r2SCAN meta-GGA predicts that the (010) face of CrV in Imma, #74 (8.1 Å thick) has a surface energy σ of 3.13 J/m². r2SCAN meta-GGA predicts that P_Al in delafossite AgAlO2 in R-3m, #166 (site fraction 1/7) has a substitutional energy of 5.37 eV. rev-vdW-DF2 gives AgAuPdSn in F-43m, #216 an average DOS within approximately ±0.2 eV of the Fermi level of 0.398 states/eV per atom and an average Fermi velocity of 8.256 10⁵ m/s. r2SCAN+D3(BJ) gives Ta_Cu in 2H beta-CCuNS (site fraction 1/8) (remark: doubtful: differences from other cells or methods may come from unequal k-meshes, smearings or other settings) a maximum local spin moment of 0.506 μB. r2SCAN-L gives Zr_Sr in Sb2Sr in P21/m, #11 (site fraction 1/8) an average DOS within approximately ±0.4 eV of the Fermi level of 0.330 states/eV per atom. GW (G0W0@PBEsol) predicts that an isolated sheet of ordered GaSe0.5S0.5 in P2/m, #10 (2 ML) has a calculated lowest direct band-gap energy E_dir of 3.019 eV. PET-OMAD-S (machine-learned potential) predicts that Ga_Au in AuPt3Si4Sr2 in P-4m2, #115 (site fraction 1/4) has a substitutional energy of 0.14 eV. vdW-DF2 predicts that 4H-NbSe2 has an average DOS within approximately ±0.4 eV of the Fermi level of 0.768 states/eV per atom.